{"formula": "SrRhNiGa2", "sg": "I-4m2", "case": "(100) surface, 8.2 Å film", "xc": "vdW-DF3-opt2", "remark": "doubtful: it includes the strain energy of another functional's geometry", "surface energy [J/m2]": 1.26}
{"formula": "IrAl6Si2", "sg": "P31m", "case": "Ru substituting for Ir, 1 in 6", "xc": "r²SCAN", "remark": "doubtful", "density of states within about 0.4 eV of the Fermi level [states/eV per atom]": 0.238}